First-principles data

| compound | symmetry | functional | remark | result |
|---|---|---|---|---|
| K2TaNbO6 | #123 | DFT (PBEsol) | - | Voigt–Reuss–Hill shear modulus 124.4 GPa; modulus of elasticity (Hill average) 308.4 GPa; elastic tensor component C11 354.1 GPa; elastic tensor component C12 159.5 GPa; elastic tensor component C13 77.37 GPa; elastic tensor component C33 437.1 GPa |
| Si4GeSn3 | #3 | GFN1-xTB (tight binding) | doubtful: this method may have relaxed the cell to another structure than the given one | Voigt–Reuss–Hill shear modulus 22.10 GPa; modulus of elasticity (Hill average) 59.91 GPa |
| Ga2PSb | #5 | PET-OMAD-S (machine-learned potential) | - | Voigt–Reuss–Hill shear modulus 34.28 GPa; modulus of elasticity (Hill average) 86.62 GPa; Poisson's ratio νH in the Hill approximation 0.264; vL (polycrystal) 4.597 km s⁻¹; vt (polycrystal) 2.605 km s⁻¹; Debye characteristic temperature from elastic data 298.9 K |
| SnCSi6 | Pm | DFT-LDA | - | Voigt–Reuss–Hill shear modulus 68.39 GPa; modulus of elasticity (Hill average) 168.1 GPa; largest normal-mode wavenumber at the simulation cell's Brillouin-zone center 748.9 cm⁻¹; Poisson's ratio νH in the Hill approximation 0.229; empirically estimated Vickers hardness 10.33 GPa; vL (polycrystal) 7.563 km s⁻¹ |